First-principles data

HfTa4VC4 (P2/m), neutral C vacancy (next to 2 Hf, 3 Ta and 1 V), 30-atom cell / r2SCAN-L / electronic density of states near the Fermi level (within about 0.4 eV) 0.400 states/eV per atom
ZrTiV2Si8 (P1), neutral N interstitial, 36-atom cell / HSE06 / electronic density of states near the Fermi level (within about 0.4 eV) 0.313 states/eV per atom
In3NAsSb (No. 8), neutral indium vacancy (V_{In}) (site 1 of 3), 36-atom cell / HSE06 / electronic density of states near the Fermi level (within about 0.4 eV) 0.126 states/eV per atom
La2PdAu3Ge4 (No. 115) / BEEF-vdW / electronic density of states near the Fermi level (within about 0.4 eV) 0.463 states/eV per atom